{"compound": "interstitial N atom beneath the Cu(111) surface", "system": "the most weakly bound atom of an adsorbed layer of 9.9 N atoms/nm² (5 per cell), with the others left on the surface, most stable site up to 2.15 Å deep", "method": "rev-vdW-DF2", "remark": "the layer reconstructs the surface, and other reconstructions may be lower; metastable, as a structure with a displaced host atom lies over 1 eV lower", "h_N above the clean-surface top atomic plane [Å]": -0.90, "closest nitrogen–copper contact distance [Å]": 1.87, "distance from N to its nearest N neighbor in the adlayer [Å]": 3.48, "AIM atomic charge q_N [e]": -1.14}
{"compound": "N adatom on the mixed Al/Rh-terminated RhAl(110) surface", "system": "the most weakly bound atom of an adsorbed layer of 5.3 N atoms/nm² (4 per cell), with the others left on the surface, most stable site", "method": "rev-vdW-DF2", "remark": "metastable, as a structure with two adatoms bonded lies lower", "h_N above the clean-surface top atomic plane [Å]": 1.09, "closest nitrogen–aluminum contact distance [Å]": 1.84, "closest nitrogen–rhodium contact distance [Å]": 1.98, "distance from N to its nearest N neighbor in the adlayer [Å]": 3.33, "AIM atomic charge q_N [e]": -1.59}